[rev-vdW-DF2] clean NiAl(110), ordered monolayer of the phosphonic acid C10H6F17O3P (R-PO(OH)2 → RPO3H* + ½ H2, R = 1H,1H,2H,2H-perfluorodecyl) (remark: not checked against measurements; a small difference, which magnifies errors): reaction energy per added molecule (on going from 2.47 to 2.89 per nm², negative if favourable) = -3.1 eV, reaction energy per added molecule (on going from 2.89 to 3.46 per nm², negative if favourable) = -2.7 eV
[r²SCAN] amorphous In-Zn mixed oxide with a molar In-to-Zn ratio of 1:3, Zn atom (bonded to 4 O; 3.40 Å from the defect) at an O vacancy holding one H (charge -1; as H on metal; the missing O was bonded to 1 In and 3 Zn; nearest metals Zn at 1.5 Å, Zn at 1.9 Å, In at 2.2 Å, Zn at 2.7 Å and Zn at 2.9 Å) (remark: not checked against measurements; a learned potential made the glass; it may ionize in a larger cell; metals trap two of the electrons, and in HSE06 such forms are almost never as stable as charge +1; without the cell's charged background, about 0.2 eV higher per unit of positive charge; with the core hole its sign may differ): initial-state Zn 1s binding-energy shift (relative to its element's mean in the defect-free film) = 0.02 eV, initial-state Zn 1s binding-energy shift (relative to the same atom without the defect) = -0.36 eV
[B3LYP-D4/C-PCM] initial TS of Zr–N bond breaking in ZrF3–NHZr(OH)3 (cluster model of oxidised ZrN_x surface) by HF in aqueous solution, 3 further explicit waters, etchant at 1 mol/L, a path on which the metal first binds the new group; at this point: Zr-F forms: magnitude of the imaginary frequency = 108 cm-1, angle between the forming bond and the bond to the leaving group = 89 degrees
[r²SCAN] zinc blende gallium monoarsenide, complex formed by tellurium substituting for arsenic and a vacancy on the gallium sublattice, lowest-energy configuration for each charge state (remark: the spin is unsure): lowest principal value of the elastic dipole (positive if it expands the crystal) (charge 0) = -3.1 eV, middle principal value of the elastic dipole (positive if it expands the crystal) (charge 0) = -3.1 eV, highest principal value of the elastic dipole (positive if it expands the crystal) (charge 0) = 1.7 eV